Within r2SCAN+U+rVV10, the (010) surface of MnInF3 (P-1) (ending in F over In) is found to have a tensile surface stress averaged over directions of 0.6 N/m.
The (001) surface of Zr2Sn (Pnma) (ending in Zr over Sn) was studied in DFT-r2SCAN, where its tensile surface stress averaged over directions equals 1.4 N/m.
Within DFT-r2SCAN, the (111) surface of Nb2Co7 (Fmmm) (ending in half a plane of Co over Nb) is found to have a tensile surface stress averaged over directions of 2.6 N/m.
Within DFT-r2SCAN, the (0 1 2) facet of GeNi$_{4}$Si$_{3}$ (P2$_{1}$/m, monoclinic) (GeSi$_{3}$-terminated, with 4 Ni beneath) is found to have a tensile surface stress averaged over directions of -0.1 N/m.
The (1 1 -1) facet of Al$_{2}$Ba$_{3}$S$_{6}$ (C2/c, monoclinic) (BaS-terminated, with S beneath) was studied in r2SCAN+rVV10, where its tensile surface stress averaged over directions equals 0.2 N/m.
Within DFT-r2SCAN, the (0001) facet of EuSiZn (P6$_{3}$/mmc, hexagonal) (terminated by half a layer of Eu, with ZnSi beneath) is found to have a tensile surface stress averaged over directions of -0.4 N/m.
The (0 0 1) facet of CdMg$_{4}$S$_{5}$ (I-4m2, tetragonal) (terminated by half a layer of Cd, with S beneath) was studied in DFT-r2SCAN, where its tensile surface stress averaged over directions equals -0.3 N/m.
Within DFT-r2SCAN, the (111) surface of Al (Im-3m) (ending in half a plane of Al over Al) is found to have a tensile surface stress averaged over directions of 0.8 N/m.
Within r2SCAN+rVV10, the (2 0 1) facet of As$_{4}$BiSn$_{3}$ (Cmmm, orthorhombic) (As4BiSn3-terminated, with As4BiSn3 beneath) is found to have a tensile surface stress averaged over directions of 1.2 N/m.
The (100) surface of Mg3PtO2(BO3)2 (C2/m) (ending in O over Mg, O and B) was studied in DFT-r2SCAN, where its tensile surface stress averaged over directions equals 2.1 N/m.
The (0 0 1) facet of hollandite KO$_{8}$V$_{4}$ (KO8V4-terminated, with KO8V4 beneath) was studied in DFT-r2SCAN, where its tensile surface stress averaged over directions equals -1.0 N/m.
Within DFT-r2SCAN, the (001) surface of B19 TiPd (Pmma) (ending in Ti over Pd) is found to have a tensile surface stress averaged over directions of 0.9 N/m.